Simulation summary

ωB97M-V//ωB97X-D3(BJ) gives the gas-phase dissociation WF5(OiPr)⁻ → WF5 + OiPr⁻ (remark: not checked against measurements) a D(0 K) of 4.68 eV.

RPBE on rescaled r²SCAN geometries predicts that a free-standing (100) nanofilm (thickness 0.64 nm) of TiN (titanium nitride) (space group Fm-3m, no. 225) (thickness: 3 atomic layers, top-side adsorbate: ordered O at 5.6 atoms/nm², temperature: 300 K, transport direction: [011]) (remark: not checked against measurements; partly reconstructed from the ideal cut) has a ballistic-limit G/W (chemical potential shift Δμ = -0.2 eV) of 5.70 G₀/nm, a ballistic-limit G/W (chemical potential shift Δμ = -0.1 eV) of 6.10 G₀/nm, a ballistic-limit G/W (chemical potential shift Δμ = +0.1 eV) of 6.35 G₀/nm and a ballistic-limit G/W (chemical potential shift Δμ = +0.2 eV) of 6.76 G₀/nm.

HSE06 on r²SCAN geometries gives an O atom (bonded to 2 In, 1 Ga and 1 Zn at 1.86 to 2.30 Å) in a-InGaZnO4 obtained at a quenching rate of 270 K ps⁻¹ (defect-free quenched configuration #5) (remark: such values missed their lab check; a learned potential made the glass) an electric quadrupole coupling constant C_Q of the O-17 nucleus of -2.08 MHz.

rev-vdW-DF2//r²SCAN+rVV10 gives the ligand transfer O* + TiF4 → O-TiF3* + F*, which hands F to a top Hf atom (originally bonded to 5 O) on amorphous HfO2 with an unpassivated surface (1.19 nm^2 surface supercell) (remark: not checked against measurements; a higher saddle may lie on the way; a ligand has nearly transferred in the adsorbed state; one patch of a glass that a learned potential made) a barrier height measured from the adsorbed state of 0.89 eV.

r²SCAN predicts that a Ga atom (bonded to 4 O; 3.85 Å from the defect) at interstitial H (charge -1; as H on metal; nearest metals In at 1.7 Å, Ga at 2.5 Å, Ga at 2.6 Å, Ga at 3.3 Å and Ga at 3.3 Å) in amorphous In-Ga-Zn oxide (In:Ga:Zn = 2:2:1) (remark: not checked against measurements; a learned potential made the glass; the structure isn't a minimum in HSE06; usually not the lowest form at this charge; without the cell's charged background, about 0.2 eV higher per unit of positive charge; with the core hole its sign may differ) has an initial-state chemical shift of the Ga 1s binding energy from its mean in the defect-free film of 0.07 eV and an initial-state Ga 1s core-level binding energy shift relative to the same atom in the defect-free structure of -0.01 eV.

rev-vdW-DF2//r²SCAN+rVV10 predicts that the reaction HfCl4 → HfCl3* + Cl* at a full inhibitor layer of butylphosphonic acid (bound by BuPO3H2 → PC4H10O3* + ½ H2; 5.4 per nm²), less one molecule per cell, on W(110) (clean surface) (simulation cell cross-section 1.48 nm²) (remark: not checked against measurements; the inhibitors move aside, over an unknown barrier; the reference layer relaxed to a lower form; the top may be a constrained point on the way into the layer) has a transition-state energy relative to the separated reactants of 0.72 eV and a ΔETS = ETS(with inhibitor) − ETS(without inhibitor), best site on each surface of 3.34 eV.

ωB97M-V//ωB97X-D3(BJ) predicts that O atom loss from gaseous TiOBr to form TiBr (remark: not checked against measurements; unsure, as CCSD(T) disagrees) has a 0 K bond dissociation energy of 6.91 eV.

LAK on r²SCAN geometries gives an In atom (neighbours O at 2.19, 2.19, 2.22, 2.25 and 2.31 Å; H at 1.75 Å; nearest metal Zn at 2.94 Å; 1.75 Å from the defect) at interstitial H (charge -1; as H on metal; nearest metals In at 1.8 Å, Ga at 2.2 Å, Ga at 2.7 Å, Zn at 3.1 Å and In at 3.1 Å) in amorphous In-Ga-Zn oxide (In:Ga:Zn = 1:2:1) (remark: such values missed their lab check, which had only other elements; a learned potential made the glass; usually not the lowest form at this charge) a ¹¹⁵In NQCC (C_Q) of -323 MHz and a quadrupolar asymmetry parameter ηQ of 0.21.